First-principles data

formula; symmetry; case; functional; remark; result
SrPdP; P63/mmc; (11-20) surface, 4.1 Å film; TM; doubtful; D(E) averaged from about 0.2 eV below to about 0.2 eV above EF 0.766 states/eV per atom
monoclinic Mg2Ge2PSbAs2; C2; -; GLLB-SC; -; reciprocal of the direction-averaged inverse hole effective mass 0.219 m_0
tetragonal cobalt nickel silicide Co3Ni2Si5(110); P4/mmm; film thickness 5.9 Å; LDA; -; work function Φ 5.08 eV
VMo2; Cmcm; -; PET-OMAD-S (machine-learned potential); -; average volume per atom 14.5 A^3/atom